Calculated properties

TaIr<sub>3</sub>Al<sub>2</sub> [P4/mmm]; PET-MAD-S 1.6 (machine-learned potential) (remark: without LO-TO splitting); ω<sub>max</sub>(Γ): 401 cm⁻¹
Sn<sub>7</sub>Ge<sub>5</sub> [Cm]; r2SCAN+rVV10; mean density of states in a window of roughly ±0.4 eV centred on E<sub>F</sub>: 0.369 states/eV per atom
Fr<sub>2</sub>ZnCdAs<sub>2</sub> [P-6m2]; LDA (VWN); theoretical VBM–CBM gap: 0.00 eV
AlBiRu3Y [P-6m2, no. 187]; PBEsol+DMFT; largest long-lived d-shell local moment in the paramagnetic state: 0.274 μB; largest instantaneous d-shell magnetic moment: 1.508 μB; mass enhancement factor: 1.358
V<sub>4</sub>NbCN<sub>4</sub> [R3m]; BEEF-vdW; theoretical VBM–CBM gap: 0.00 eV
Y<sub>2</sub>Ni<sub>5</sub>Si<sub>2</sub> [P4/mmm]; PBEsol; K<sub>0</sub>: 138 GPa
ZrTi<sub>5</sub>AlAs<sub>2</sub> [Amm2]; r2SCAN-L (remark: doubtful: it includes the strain energy of another functional's geometry); E<sub>form</sub>: -0.60 eV per atom
Sr<sub>2</sub>CaCl<sub>6</sub> [C2/m]; r2SCAN; volume: 28.1 Å³/atom
Pt<sub>2</sub>NiCu<sub>2</sub>Al<sub>5</sub> [Cm]; PBEsol; theoretical VBM–CBM gap: 0.00 eV
Ti<sub>4</sub>Ag<sub>3</sub>AuCd<sub>8</sub> [I4/mmm]; MACE-MPA-0 (machine-learned potential); volume: 19.3 Å³/atom
As<sub>2</sub>Ir<sub>2</sub>O<sub>7</sub> [Fd-3m]; MACE-MPA-0 (machine-learned potential); lowest optical-branch frequency at the BZ center (negative for an imaginary mode): -292.8 cm⁻¹
B<sub>5</sub>AlP<sub>5</sub>As [P3m1], under uniaxial strain of +1.5% in the [11-20] direction; r2SCAN; strain averaged over the two transverse directions: -0.184 %
Hf3Pt [Cmcm]; HSE06; E<sub>form</sub>: -0.61 eV per atom
MgCu<sub>2</sub>Zn<sub>6</sub> [C2/m], lattice fixed to that of MgAu<sub>2</sub>Zn<sub>6</sub>; PBEsol; mean density of states in a window of roughly ±0.2 eV centred on E<sub>F</sub>: 0.315 states/eV per atom
Fe<sub>4</sub>Al [I4/m]; WC; net spin moment: 1.64 μB/atom
InAl2P2Sb [Imm2]; PBEsol; direction-averaged hole mass m<sub>h</sub> (harmonic mean): 0.297 mₑ